First-principles data

Calculations on wz-GaN containing compensating V_cation (2.08% of cation sites) and V_N (2.08% of N sites) (stress-free, Ga47N47 cell, uniform polarization reversal through the layered hexagonal structure) with GGA-PBEsol (remark: not checked against measurements) yield a ΔE_sw (switching barrier) of 398.7 meV per formula unit and a relative energy of the reversed state (initial state = 0, dopants not redistributed) of -0.1 meV per formula unit.
Calculations on a nitrogen substitutional in cubic diamond (carbon) (neutral, 1 unpaired electron) with HSE (remark: from a small supercell, whose images affect the defect strongly) yield a smallest eigenvalue of the on-site force-constant matrix of N of 30.2 eV/Å², an intermediate principal value of the onsite force-constant tensor Φ_ii of the nitrogen atom of 49.9 eV/Å² and an on-site force constant of N along the stiffest direction of 49.9 eV/Å².
With r²SCAN, we obtain for a nitrogen–nitrogen defect pair (N_O–N_O) in monoclinic zirconium(IV) oxide [P21/c, #14] (charge +4, at a 3-fold site of O, C1 symmetry, atom: one of the defect's two N, with 1 N and 3 Zr as neighbours) a largest wavenumber from the one-atom partial Hessian (rest of the lattice frozen) of 1613 cm-1, an Einstein wavenumber along the intermediate principal axis (all other atoms fixed) of 347 cm-1 and a lowest vibrational wavenumber from the single-atom partial Hessian (all other atoms frozen) of 250 cm-1.
Calculations on an O atom (bonded to 2 Ga and 1 Zn; 2.92 Å from the defect) at an O vacancy holding one H (charge -1; as H on metal; the missing O was bonded to 3 Ga; nearest metals Ga at 1.8 Å, Ga at 2.2 Å, Ga at 2.4 Å, Ga at 2.8 Å and Zn at 3.2 Å) in amorphous indium gallium zinc oxide with an atomic ratio of In:Ga:Zn = 1:4:1 with LAK on r2SCAN geometries (remark: such values missed their lab check; a learned potential made the glass; it may ionize in a larger cell; metals trap two of the electrons, and in HSE06 such forms are almost never as stable as charge +1) yield a nuclear quadrupole coupling constant C_Q of ¹⁷O of 4.83 MHz.
Calculations on a cobalt atom occupying a hafnium lattice site in monoclinic hafnium(IV) oxide [P21/c, #14] (net spin 4 μB at charge -1 and 3 μB at charge -2) with r²SCAN (remark: such barriers missed their lab check, and real ones can be far lower) yield a Marcus barrier for electron capture in charge state -1 of 1.16 eV.
Calculations on a Cl atom (bonded to Ga of the surface) of reacted Si2Cl6 (split into Cl5Si2 (on O and Zn) and Cl (on Ga)) on bare amorphous InGaZnO4 substrate (coverage 0.86 per nm²) with r2SCAN ΔSCF on r2SCAN+rVV10 geometries (remark: its lab check passed, but had no case like this; one small patch, and a learned potential made the glass; other products may be lower) yield a Cl 2p3/2 binding energy (referenced to the vacuum level of the adsorbate-free surface, calibrated to one measured line) of 204.69 eV.
With LAK with a full core hole on r2SCAN geometries, we obtain for an O atom (neighbours Ga at 1.91 Å (which has 4 O), In at 2.18 Å (5 O), In at 2.29 Å (6 O), In at 2.36 Å (6 O); 3.76 Å from the defect) at an O vacancy (charge +2; the missing O was bonded to 2 In and 2 Ga; nearest metals In at 2.2 Å, Ga at 2.4 Å, In at 2.5 Å, Ga at 2.6 Å and Ga at 3.4 Å) in amorphous ternary oxide containing indium and gallium in a mole ratio of 3 to 1 (remark: such values missed their lab check; a learned potential made the glass; includes a lasting rearrangement of the glass) a chemical shift of the O K absorption edge onset vs. the same atom with the defect absent of 0.08 eV and a ΔE_centroid (O K-edge XAS, relative to the same atom without the defect) of -0.25 eV.
Calculations on HBr on unpassivated InP(110) (coverage 0.68 per nm², reacted: split into Br (on In) and H (on P), 1 Br-H bond opened) with ωB97M-V//r2SCAN+rVV10 (remark: the same calculation in r2SCAN+rVV10 missed its lab check; other products may be lower) yield an E_ads for reactive adsorption from the gas phase (negative if exothermic) of -1.60 eV.
With r2SCAN+rVV10, we obtain for the reaction [C5H13O2Si]* + Ru(chd)(CO)3 → [C5H13O2Si]Ru(chd)(CO)2* + CO (Ru(chd)(CO)3 = tricarbonyl(1,3-cyclohexadiene)ruthenium) at a full inhibitor layer of trimethoxy(propyl)silane (bound by Si(nPr)(OMe)3 + H* → SiC5H13O2* + CH4O; 2.8 per nm²), less one molecule per cell, on a-SiO2 with an OH site density of 4.1 sites/nm² (1.45 nm² cell) (remark: not checked against measurements; one patch of a glass that a learned potential made; the separated products may be too high; the slab has a lower form) a reaction energy from the separated reactants to the separated products of 0.97 eV.
Calculations on adsorbed layer of N atoms on Al-terminated RuAl(100) (1.07 nm² cell) with RPBE//rev-vdW-DF2 (remark: not checked against measurements) yield an adsorbate formation energy averaged over the layer, 0.9 nm⁻², with the chemical potential set by N2(g) of -0.27 eV and an adsorbate formation energy averaged over the layer, 11.2 nm⁻², with the chemical potential set by N2(g) of -0.28 eV.
With ωB97M(2)//PBE0-D3(BJ), we obtain for the gas-phase reaction Cu(dmp)2 → Cu(dmp) + dmp (dmp: 3-dimethylaminopropyl) (remark: not checked against measurements) a DH_298 (bond dissociation enthalpy) of 199.5 kJ/mol.
With GGA-PBEsol, we obtain for Si randomly substituted for Hf in hafnium disilicide [Cmcm, #63] (5.9 per 100 lattice sites, or 18% of the Hf sites) (remark: many defects may have changed form on relaxing) a density of states at the Fermi level of 0.23 states/(eV atom).
With r²SCAN, we obtain for heavily silicon-doped β-Ga2O3 (C2/m) with dopants occupying 8.33% of the gallium sites (3.2×10²¹ atoms/cm³) (periodic array of neutral dopants, site beside 4 O, at the undoped r2SCAN lattice, no spin-orbit coupling) (remark: not checked against measurements) an E_F relative to the CB edge (undoped host, rigid bands, equal number of added electrons) of 1.895 eV and a Fermi-level DOS of the undoped crystal in the rigid-band approximation (RBA) at the same electron density n of 3.6e+21 per eV per cm³.
With r²SCAN, we obtain for cleavage on the (110) plane of TaC [Fm-3m] (remark: this method missed its lab check; may depend on the slab's thickness; r2SCAN probably overstates the clean faces' magnetism; leaves out plastic flow and lattice trapping) a Griffith fracture toughness K_Ic (min. over crack front orientations) of 1.71 MPa m^0.5 and a mode I critical stress intensity factor from the Griffith criterion, maximized over crack-front directions of 1.81 MPa m^0.5.
Calculations on Al–N(CH3)3 bond cleavage, Al(N(CH3)3)* → Al* + N(CH3)3*, on Al/Co-terminated CoAl (110) with r2SCAN+rVV10//rev-vdW-DF2 (remark: this method puts whole depositions too far uphill; the slab's lower magnetic state isn't used) yield a reaction energy at infinite separation of the adsorbed species of 0.78 eV.
Calculations on cyclo[C(CH3)(SiCl)CHCHCHCH]* → MeCp* + SiCl* on Si-terminated PtSi(011) (b < a < c) with harmonic transition-state theory on RPBE//rev-vdW-DF2 (remark: the surface itself rearranges; no saddle, as the path falls straight to the products) yield a log₁₀ of the forward rate constant k_f (s⁻¹) at 200 °C of 7.5, a log₁₀ of the forward rate constant k_f (s⁻¹) at 300 °C of 8.7 and a log₁₀ of the forward rate constant k_f (s⁻¹) at 400 °C of 9.5.
Calculations on the etch step (*Si)2(*SiBr)SiBr + H2O(g) → (*Si)2SiBr(OH) + *SiHBr (H2O breaking the Si-Si dimer bond) on (2×1)-reconstructed Si(100) surface with each dimer atom capped by a single Br (1.18 nm² cell) with r2SCAN+rVV10 yield a d(Si–O) of the new bond in the product of 1.64 Å and a d(Si–H) of the new bond in the product of 1.51 Å.
Calculations on an O vacancy with added H (charge +3; 2.2 Å into the amorphous In3GaZn2O8 from the interface; nearest its centre are H at 0.0 Å, O at 1.0 Å and O at 1.9 Å) in a stack of a-Al2O3 on a-In3GaZn2O8 with PBEsol on HSE06 geometries (remark: atoms' shifts narrowly missed their lab check; one small model of the interface; includes a wider rearrangement of the stack; atoms move off their sites; the passivant doesn't stay bonded at the defect) yield a defect-induced initial-state O 1s core-level shift for one atom 1.0 Å from the defect center of 2.17 eV, a defect-induced initial-state O 1s core-level shift for one atom 1.9 Å from the defect center of 0.16 eV, a defect-induced initial-state O 1s binding-energy shift for one atom 2.5 Å from the defect center (lower-valued of 2 site types at that distance) of 0.44 eV, a defect-induced O 1s core-level binding energy shift (initial-state approximation, mean of 2 atoms at 2.5 Å from the defect centre, higher-valued of 2 groups there) of 1.02 eV, a defect-induced initial-state Ga 2p core-level shift for one atom 2.5 Å from the defect center of 0.75 eV and a defect-induced initial-state In 3d core-level shift for one atom 2.5 Å from the defect center of 0.95 eV.
Calculations on a surface Si atom (bonded to H, Si and 4 Ti; level with the adsorbate-free surface's top heavy atom) beside reacted trisilylamine (split into H8NSi3 (on Si and Ti) and H (on Si and Ti)) on pristine (001) facet of C54-type TiSi2 (coverage 0.64 per nm²) with r2SCAN ΔSCF on r2SCAN+rVV10 geometries (remark: its lab check passed, but had no case like this; the thin slab distorts; the surface is metastable, as it has a lower form; other products may be lower) yield a Si 2p3/2 core-level binding energy relative to E_F (calibrated against one experimental peak) of 99.49 eV, an E_B(Si 2p3/2) − E_B(substrate Si 2p3/2) of 0.51 eV, a ΔBE_initial(Si 2p3/2) vs. substrate peak of 0.61 eV and a final-state (screening) contribution to the Si 2p3/2 binding energy shift from the substrate line of -0.10 eV.
Calculations on the 48 In atoms in amorphous ternary oxide containing indium and gallium in a mole ratio of 2 to 1 (defect-free, quenched sample 1) with r²SCAN (remark: not checked against measurements; a learned potential made the glass) yield an average initial-state In 1s binding energy shift of the 18 atoms coordinated by 5 O, relative to the average over all In atoms of 0.00 eV and an average initial-state In 1s binding energy shift of the 27 atoms coordinated by 6 O, relative to the average over all In atoms of -0.02 eV.
Calculations on the reaction Al(CH3)F* → Al(CH3)* + F* on Mo(111) with harmonic transition-state theory on optB88-vdW//rev-vdW-DF2 (remark: the same calculation in rev-vdW-DF2 missed its lab check on barriers) yield a log₁₀ of the forward rate constant k_f (s⁻¹) at 200 °C of 6.9, a log₁₀ of the forward rate constant k_f (s⁻¹) at 300 °C of 8.0, a log₁₀ of the forward rate constant k_f (s⁻¹) at 400 °C of 8.7 and a log10(k_rev/s⁻¹) at 300 °C, per site at unit coverages of 10.6.
Calculations on a short-circuited Pt(001)/PbTiO3(001)/Pt(001) capacitor with a tetragonal P4mm film (17 cation planes thick, ending in PbO, at -1% biaxial strain, fcc Pt strained to fit the film, abrupt single-domain model) with r2SCAN+rVV10 (remark: not checked against measurements) yield a lower principal misfit strain in the electrode fitted to the film (+ tensile, − compressive) of -2.4 % and a first principal strain ε_1 of the electrode lattice-matched to the film (tension positive) of -2.4 %.
With optB88-vdW//rev-vdW-DF2, we obtain for the reaction RhCl(PF3)2* → RhCl(PF3)* + PF3* on Rh(111) precovered with 5.1 H per nm² (1.57 nm² cell) (remark: the same calculation in rev-vdW-DF2 missed its lab check on clean surfaces' barriers) a transition-state energy relative to the gas-phase reactant of -3.05 eV and a ΔΔE_TS (covered − clean, each vs. gas phase) of 0.22 eV.
Calculations on CO adsorbed at the Ni-terminated (100) face of δ-Ni2Si, with axes b < a < c with rev-vdW-DF2 (remark: this method missed its lab check) yield a binding energy to the surface (negative if bound) of -1.84 eV and a formation energy referenced to gas-phase CH4, H2O and H2 of 0.92 eV.